First-principles data

ordered MoS1.75Se0.25 (space group No. 6), biaxial ε∥ = -4.5%, (001) plane by PBE+D3(BJ) -> E_strained − E_unstrained 66.74 meV/atom, average in-plane stress (tensile positive) -14.44 GPa
Ta6NbC7 (space group R-3m), -1% biaxial strain in the (0001) plane by PET-MAD-S 1.6 (machine-learned potential) -> E_strained − E_unstrained 2.456 meV/atom, average in-plane stress (tensile positive) -3.576 GPa